Simulation summary

When AcCr₃(BO₃)₄ [R32, #155] is calculated with r2SCAN+U shifted to the HSE06 gap, the refractive index at long wavelengths is 1.89, the electronic permittivity is 3.57, the refractive index at 589 nm is 1.92, the birefringence at long wavelengths is 0.078, the birefringence at 589 nm is 0.084 and the Abbe number is 42. When Li2CoCrO4 [P2/m] is calculated with r2SCAN+U, the energy of formation is -2.0 eV/atom.